When GaAlN2 (P3m1) (+1.5% biaxial strain in the (11-20) plane) is calculated with GGA-PBE, the average electron effective mass is 0.21 m_e.
When ordered In0.1Ga0.1Al0.8As (Cm, monoclinic) is calculated with GGA-PBE, the average electron effective mass is 0.09 m_e.
When Ge2N2O (Cmc21, orthorhombic) is calculated with GGA-PBE, the average electron effective mass is 0.31 m_e.
We ran r²SCAN on Pb2SSe (R3m) and found that its average electron effective mass is 0.48 m_e.
When ScGaSi2O7 (C2, monoclinic) is calculated with GGA-PBEsol, the average electron effective mass is 0.63 m_e.
We ran AM05 on sodium hexafluorogallate (Fm-3m, cubic) (in the Na3InF6 lattice) and found that its average electron effective mass is 0.56 m_e.
When PtO8ICl (R3, rhombohedral) is calculated with DFT-LDA (remark: doubtful), the average electron effective mass is 2.55 m_e.
We ran RPBE on Li2Al2SiGe3O12 (P1) and found that its average electron effective mass is 0.46 m_e.